Calculated properties

With DFT (PBE), we obtain for a 2D slab of WV2MoO10 a VBM depth below vacuum of 5.66 eV.
With r2SCAN meta-GGA, we obtain for Sn2SiC (space group R3m) (at 4 GPa) a density of states within about 0.2 eV of the Fermi energy of 0.377 states/eV per atom and an average Fermi velocity of 7.855 10⁵ m/s.
Calculations on 2H-SiC (space group P63mc) (started as wurtzite) with GFN1-xTB (tight binding) yield a relative energy E_rel (reference: Pmma structure) of -538.7 meV per atom.
Calculations on ZnTlAlO4 (space group No. 160) with DFT (PBE) (remark: doubtful) yield a m_h* (harmonic average over directions) of 2.136 mₑ.
Calculations on Ca2Ni9O13 (space group C2/m) with PBE+U yield a formation energy per atom of -1.47 eV per atom.
Calculations on Ba3ZrSn2O9 (space group No. 123) (uniaxial strain ε = +1% along [001]) with PET-OMat-S+D3(BJ) (machine-learned potential) yield an atomic volume of 14.7 Å3/atom.
With DFT (PBE), we obtain for MnZnPd2 (space group Pmmm) (on the lattice of MnCoPd2) a magnetization M of 1.08 μB per atom.
With DFT (PBEsol), we obtain for Sr2HfNbO6 (space group No. 123) an atomic volume of 13.3 Å3/atom.
With SevenNet-l3i5 (machine-learned potential), we obtain for Mg4ZrSiO8 (space group C2/m) a formation energy per atom of -2.74 eV per atom.
Calculations on Ru (space group Im-3m) with DFT (PBE) (remark: doubtful: the cell is unstable against strain in DFT) yield an elastic stiffness constant C11 of 46.19 GPa, an elastic stiffness constant C12 of 396.8 GPa and an elastic stiffness constant C44 of 177.1 GPa.
Calculations on Ge5Si9 (space group No. 160) (uniaxial strain ε = +1.5% along [0001]) with HSE06 hybrid DFT yield a calculated E_g (direct) of 1.579 eV.
With DFT (PBE), we obtain for Pr2Mn3Ge4 (space group P21/c) a formation energy per atom of -0.34 eV per atom.
Calculations on KLiH2Te2 (space group No. 6) (uniaxial strain ε = +0.8% along [001]) with optB88-vdW yield an electron band mass of 0.51 mₑ.
Calculations on InAlCdO4 (space group No. 160) with DFT (PBE) yield a formation energy per atom of -1.85 eV per atom.
Calculations on α-LiH2N (2 GPa) with HSE06@PBE yield a calculated E_g (direct) of 5.301 eV.
With DFT (PBEsol), we obtain for BaFe2SnO6 (space group No. 123) a formation energy per atom of -1.61 eV per atom.